Simulation summary

Task: estimate the HSE result for N on O's site next to interstitial Cu in monoclinic HfO2 (P21/c) (in its lowest form at each charge) (remark: the supercell may bias an open shell's anisotropy; not checked against measurements).
Answer: linear strain dependence of the formation energy under in-plane biaxial tension on (001), defect charge +1, Fermi level pinned at the valence band edge -162 meV/% and formation energy change per unit tensile strain under [100] uniaxial stress, q = +1, EF at the valence band maximum -72 meV/%